Computed values

formula; symmetry; method; net spin moment [μB/atom]
siderite (FeCO3); R-3c; HSE06; 0.80